Simulation summary

At the r²SCAN+rVV10 level, the band of the Si-O stretch of OH bonded to Si (mixed with the bend of OH bonded to Si; motion of the slab's own bonds; 5 modes per cell) at the reacting site before the step O-SiMe3* + SiCl4 → O-SiCl3* + SiMe3Cl (earlier: SiMe3(NMe2) binds at O-H and loses NMe2 as HNMe2) on α-cristobalite SiO₂(101) with a single-silanol density of 4.9 nm⁻² (1.6 nm² cell) (remark: such values missed their lab check in r2SCAN+rVV10) shows a harmonic wavenumber of the band's lowest mode of 894 cm-1 and a harmonic wavenumber of the band's highest mode of 976 cm-1.

According to r²SCAN+rVV10, the band of the bend of NH bonded to three Ta (the 3rd highest in wavenumber of 3 such; 11 modes per cell) on θ-TaN(0001), with a full layer of NH in the places of the next N (0.9 nm² cell) (remark: such values missed their lab check in r2SCAN+rVV10; an idealized termination) has a harmonic wavenumber of the band's lowest mode of 596 cm-1 and a harmonic wavenumber of the band's highest mode of 628 cm-1.

According to r²SCAN+rVV10, the band of the umbrella of CH3 bonded to Si (3 modes per cell) at the reacting site after the step SiMe3(NMe2) → SiMe3* + NMe2* on bare (101̄0) surface of GaN (1.0 nm² cell) (remark: the product may have lower forms) has a harmonic wavenumber of the band's lowest mode of 1245 cm-1, a harmonic wavenumber of the band's highest mode of 1269 cm-1, a harmonic wavenumber (as seen by a field normal to the surface) of 1269 cm-1 and a harmonic wavenumber (as seen by a field parallel to the surface) of 1251 cm-1.

According to r²SCAN+rVV10, the band of the rock of CH3 bonded to N (mixed with the antisymmetric deformation of CH3 bonded to N; the highest in wavenumber of 3 such; 4 modes per cell) at the reacting site after the step Ti(NMe2)4 → Ti(NMe2)3* + NMe2* on bare Ru(0001) (1.0 nm² cell) (remark: such values missed their lab check in r2SCAN+rVV10; the product may have lower forms) has a harmonic wavenumber of the band's lowest mode of 1202 cm-1 and a harmonic wavenumber of the band's highest mode of 1265 cm-1.